First-principles data

At the HSE06-D3//r²SCAN+rVV10 level, CF4 adsorbed on dried amorphous SiO2, with strained, exposed Si and 1.4 free OH per nm² (coverage 0.69 per nm², intact) (remark: the same calculation in r2SCAN+rVV10 missed its lab check; one small patch, and a learned potential made the glass; the surface is metastable, as it has a lower form) shows a ΔE_ads (negative means binding) of -0.23 eV.
According to DFT-r2SCAN, an O atom (bonded to 1 Ga and 2 Zn; to 1 Ga and 3 Zn without the defect; 2.69 Å from the defect) at an O vacancy holding two H (charge +2; as one H on metal and a hydroxyl; the missing O was bonded to 1 In, 1 Ga and 1 Zn; nearest metals Ga at 1.8 Å, In at 2.4 Å, Zn at 2.5 Å, Zn at 3.0 Å and Ga at 3.6 Å) in non-crystalline InGaZnO₄ (remark: not checked against measurements; a learned potential made the glass; without the cell's charged background, about 0.2 eV higher per unit of positive charge; with the core hole its sign may differ) has an O 1s XPS binding energy shift (initial-state approximation) referenced to the mean of all O sites in the defect-free film of 0.14 eV and a defect-induced initial-state shift in the O 1s binding energy of the same atom of -0.12 eV.
According to transition-state theory on optB88-vdW//r²SCAN+rVV10, the reaction Hf(NMe2)4 → Hf(NMe2)3* + NMe2* (Hf(NMe2)4 = tetrakis(dimethylamido)hafnium) at a full inhibitor layer of butanethiol (bound by BuSH → C4H9S* + ½ H2; 5.7 per nm²), less one molecule per cell, on bare Ru(0001) (1.57 nm² cell, gas at 10 Pa) (remark: not checked against measurements; from a constrained structure, not a true saddle; the final products' energy is unknown; with estimated vibrations) has a lg(r_net / s⁻¹) per site, competing pathways excluded, T = 150 °C of -55.8, a lg(r_net / s⁻¹) per site, competing pathways excluded, T = 250 °C of -46.4 and a lg(r_net / s⁻¹) per site, competing pathways excluded, T = 350 °C of -40.0.
At the DFT (LDA) level, polar orthorhombic HfO₂ (space group Pca2₁) ((001) film at -3% biaxial strain) (remark: not checked against measurements) shows an a of 5.027 Å, a b-axis length of 4.828 Å and a lattice constant c of 5.109 Å.
At the r²SCAN+rVV10//rev-vdW-DF2 level, the reaction BC* → B* + C* on Si-terminated tetragonal MoSi2(112) (remark: not checked against measurements; the surface itself rearranges; an adsorbed atom has sunk below the surface) shows a surface reaction energy ΔE, each adsorbate in its own cell of 0.95 eV.